{"compound": "second transition state in the aqueous cleavage of the Si-N bond of Si(OH)3-NHSiH3 (a cluster model of silicon nitride) by HO2⁻ (keeping its O-O bond)", "system": "3 further explicit waters, etchant at 1 mol/L, associative path; at this point: H transfer", "method": "ωB97M-V/SMD//B3LYP-D4", "Wiberg bond order between the central Si and the leaving N": 0.49, "intrinsic atomic orbital (IAO) charge on the Si center [e]": 1.82, "IAO atomic charge on the departing N atom [e]": -1.06}
{"compound": "a-InGaZnO₄", "system": "O atom (bonded to 3 Ga; 3.01 Å from the defect) at interstitial H (charge -1; as H on metal; nearest metals Zn at 1.6 Å, In at 1.9 Å, Zn at 2.6 Å, Ga at 3.0 Å and In at 3.3 Å)", "method": "r2SCAN", "remark": "such values missed their lab check; a learned potential made the glass; usually not the lowest form at this charge", "nuclear quadrupole coupling constant C_Q of ¹⁷O [MHz]": 5.14, "quadrupolar asymmetry": 0.41}